Within PBEsol, Ti3Rh (space group Cmcm) is found to have a bulk modulus of 157 GPa.
Within PBEsol, Sc4Au2AgGa intermetallic (space group R-3m, rhombohedral) is found to have a bulk modulus of 104 GPa.
Al4Ga4SeSTe10 (space group P1) was studied in PET-OMAD-S (machine-learned potential), where its bulk modulus equals 27 GPa.
Within PBEsol, Co2CuAgAl4 intermetallic (space group C222, orthorhombic) is found to have a bulk modulus of 154 GPa.
Within PET-OMAD-S+D3(BJ) (machine-learned potential), Ag2SnS2Te (space group Cmc21) is found to have a bulk modulus of 56 GPa.
Mo5Se9Te (space group Cm, monoclinic) was studied in MACE-MPA-0+D3(BJ) (machine-learned potential), where its bulk modulus equals 54 GPa.
Within MACE-MPA-0 (machine-learned potential), Ag4Al2CdTe8Zn (space group C2, monoclinic) is found to have a bulk modulus of 38 GPa.
AgAu3Sn (space group C2/c) was studied in PBEsol, where its bulk modulus equals 127 GPa.
Within PBEsol, Hf6NiGa2 (space group P-62m) is found to have a bulk modulus of 131 GPa.
Within r²SCAN, Ba3SeSrTe3 (space group Amm2, orthorhombic) is found to have a bulk modulus of 33 GPa.
Ta6Mo2W3Co (space group Immm) was studied in r²SCAN, where its bulk modulus equals 246 GPa.
Within r²SCAN, Ga2SiSe (space group I-42d) is found to have a bulk modulus of 65 GPa.
Within PBEsol, Ge2N8Si3Sn (space group Cc, monoclinic) is found to have a bulk modulus of 184 GPa.
Cd3Zn2SeTe4 (space group I-4m2) was studied in MACE-MPA-0 (machine-learned potential), where its bulk modulus equals 40 GPa.
NbMo3Co3 intermetallic (space group P-6m2, hexagonal) was studied in PBEsol, where its bulk modulus equals 275 GPa.
Within PBEsol, ScNi5Ga7 intermetallic (space group Imm2, orthorhombic) is found to have a bulk modulus of 143 GPa.